Formula & Symmetry & System & Method & Remark & Result & experiment \\
\hline
SnCuO2 & P4mm & - & DFT (LDA) & doubtful & density of states at the Fermi level 0.465 states/eV per atom; mean Fermi velocity 3.252 10⁵ m/s & - \\
LaNbC$_2$ & No. 166 & on the lattice of YNbC2 & DFT-r2SCAN & - & density of states at the Fermi level 0.170 states/eV per atom; mean Fermi velocity 4.538 10⁵ m/s & - \\
WTiCN & No. 164 & - & WC & - & density of states at the Fermi level 0.705 states/eV per atom & - \\
TaSnSe$_4$ & No. 10 & +4.5% uniaxial strain along [001], other dimensions held & DFT (LDA) & - & density of states at the Fermi level 0.533 states/eV per atom; uniaxial stress, positive in tension 4.408 GPa & - \\
WReS2Se2 & P3m1 & - & vdW-DF2 & - & density of states at the Fermi level 0.592 states/eV per atom & - \\
AuAgHg$_2$ & No. 25 & - & DFT-PBEsol & - & density of states at the Fermi level 0.336 states/eV per atom & - \\
TaMoSe3S & P3m1 & - & DFT-PBEsol & - & density of states at the Fermi level 0.525 states/eV per atom & - \\
CdIn$_2$GeO$_4$ & No. 164 & on the lattice of CdIn2SnO4 & DFT (LDA) & - & density of states at the Fermi level 0.235 states/eV per atom & - \\
WVO$_4$ & No. 65 & - & DFT-r2SCAN & - & density of states at the Fermi level 0.271 states/eV per atom; spin polarisation near the Fermi level 70.87 %; largest spin moment on one atom 1.761 μB & - \\
simple cubic Bi & Pm-3m & - & DFT-PBEsol & - & density of states at the Fermi level 0.556 states/eV per atom; shear modulus (Hill average) 17.66 GPa; Young's modulus (Hill average) 47.74 GPa; elastic constant C11 137.6 GPa; elastic constant C12 11.59 GPa; elastic constant C44 4.62 GPa & Bi (R-3m): shear modulus = 12 GPa (cast), Young's modulus = 32 GPa (in tension) \\
PbSiGeC & R3m & - & PW91 & - & density of states at the Fermi level 0.083 states/eV per atom & - \\
cubic perovskite SrNbO3 & Pm-3m & +1.2% biaxial strain in the (001) plane & DFT-PBEsol & doubtful: the k-mesh, or the interpolation on it, may be too coarse & density of states at the Fermi level 0.245 states/eV per atom & - \\
NaCl-type lutetium monoselenide & - & - & DFT-PBEsol & - & density of states at the Fermi level 0.478 states/eV per atom; mean Fermi velocity 8.679 10⁵ m/s & - \\
PtZnSn2 & P-3m1 & - & DFT (LDA) & - & density of states at the Fermi level 0.364 states/eV per atom; mean Fermi velocity 9.563 10⁵ m/s & - \\
alpha-tin monoxide & No. 129 & - & DFT (LDA) & - & density of states at the Fermi level 0.072 states/eV per atom & - \\
TiTa3C4 & Pmmm & - & DFT-PBE & doubtful: the k-mesh, or the interpolation on it, may be too coarse & density of states at the Fermi level 0.362 states/eV per atom & - \\
LaYPt$_4$Ga$_4$ & No. 99 & - & DFT-PBEsol & doubtful & density of states at the Fermi level 0.646 states/eV per atom & - \\
iridium diselenide (IrSe$_2$) & No. 164 & +2.4% biaxial strain in the (0001) plane, other dimensions held & PBE+D3(BJ) & - & density of states at the Fermi level 0.671 states/eV per atom; mean Fermi velocity 3.897 10⁵ m/s; energy relative to the unstrained cell 15.44 meV/atom; mean in-plane stress, positive in tension 5.098 GPa & - \\
Mn$_2$FeCo & No. 123 & +2% uniaxial strain along [001] & SCAN & - & density of states at the Fermi level 0.474 states/eV per atom; mean Fermi velocity 3.606 10⁵ m/s; spin polarisation near the Fermi level 71.23 %; largest spin moment on one atom 2.990 μB & - \\
ordered Ta$_{0.5}$Nb$_{0.5}$Sb & No. 44 & - & DFT (LDA) & - & density of states at the Fermi level 0.117 states/eV per atom & - \\
TlAlNP & No. 160 & at 3 GPa & DFT-PBEsol & - & density of states at the Fermi level 0.374 states/eV per atom & - \\
Ni2SiAs & Pmn21 & - & DFT-r2SCAN & doubtful: it relaxed to a cell whose proportions differ from the given one's by over 8% & density of states at the Fermi level 0.406 states/eV per atom & - \\
platinum (Pt) & - & - & WC & - & density of states at the Fermi level 2.078 states/eV per atom; mean Fermi velocity 3.909 10⁵ m/s & - \\
TiTa & No. 65 & -1% biaxial strain in the (010) plane & DFT-PBEsol & - & density of states at the Fermi level 1.771 states/eV per atom; mean Fermi velocity 3.557 10⁵ m/s; energy relative to the unstrained cell 1.974 meV/atom; mean in-plane stress, positive in tension -1.831 GPa & - \\
Sr2HfNbO6 & P4/mmm & on the lattice of Ba2HfNbO6 & DFT-r2SCAN & - & density of states at the Fermi level 0.275 states/eV per atom & - \\
gallium arsenide (GaAs) & No. 194 & - & RPBE & - & density of states at the Fermi level 0.479 states/eV per atom; mean Fermi velocity 7.283 10⁵ m/s; energy relative to the zinc blende structure 376.6 meV/atom & - \\
niobium nitride (NbN) & No. 186 & - & AM05 & - & density of states at the Fermi level 0.286 states/eV per atom; mean Fermi velocity 3.202 10⁵ m/s; energy relative to the P63/mmc structure 425.8 meV/atom & - \\
Ti$_3$NiSi$_4$ & No. 6 & at 2.5 GPa & DFT-PBE & - & density of states at the Fermi level 0.488 states/eV per atom & - \\
tin (Sn) & No. 221 & at 0.5 GPa & RPBE & - & density of states at the Fermi level 0.604 states/eV per atom; shear modulus (Hill average) 12.39 GPa; Young's modulus (Hill average) 34.15 GPa; elastic constant C11 108.1 GPa; elastic constant C12 15.73 GPa; elastic constant C44 2.87 GPa & Sn (I41/amd) at ambient pressure: shear modulus = 20 GPa; Sn (tetragonal, I41/amd) at ambient pressure: Young's modulus = 49.9 GPa \\
MnCo & P4/mmm & -1% biaxial strain in the (110) plane & LDA (VWN) & - & density of states at the Fermi level 1.362 states/eV per atom; mean Fermi velocity 3.110 10⁵ m/s; spin polarisation near the Fermi level 5.84 %; largest spin moment on one atom 0.492 μB & - \\
GaP & I4mm & at 1.5 GPa & r2SCAN+SOC & - & density of states at the Fermi level 0.365 states/eV per atom; mean Fermi velocity 8.257 10⁵ m/s & - \\
Y$_2$CoTiO$_6$ & No. 225 & on the lattice of La2CoTiO6 & DFT-PBEsol & - & density of states at the Fermi level 0.240 states/eV per atom; spin polarisation near the Fermi level 86.65 %; largest spin moment on one atom 0.813 μB & - \\